Q: What does PBEsol at r2SCAN's lattice give for the (Si_C–Mg_Si) defect complex in 4H-carborundum [P6₃mc] (4H structure, net charge 0, C3v-symmetric geometry)?
A: The average distance between the defect Mg atom and 3 neighboring C atoms is 2.022 angstrom.